Computed values

| Formula | Case | Functional | Remark | Lower bound on the base-10 logarithm of the uptake rate on W(110) relative to Si$_3$N$_4$ at 350 °C | Upper bound on log10 of the uptake-rate ratio, W(110) to Si$_3$N$_4$, at 350 °C |
|---|---|---|---|---|---|
| bare W(110) versus amorphous Si3N4 with 4.3 NH2 and 4.3 NH per nm² | initial uptake of tetrakis(dimethylamido)molybdenum after the inhibitor (dimethylamino)trimethylsilane (100 Pa; a layer with a one-molecule gap in each cell wherever it stays), precursor at 10 Pa | transition-state theory on rev-vdW-DF2//r²SCAN+rVV10 (no better than guessing on published processes) | this method missed its lab check on sticking probabilities; first steps on ideal surfaces, not a film's selectivity; one patch of a glass that a learned potential made; the limits are for a further step that takes 1 s or no time; the reference surface relaxed to a lower form; the slab has a lower form; this approach missed its lab check on selectivity; uptake on W(110) may be too high | 3.5 | 7.1 |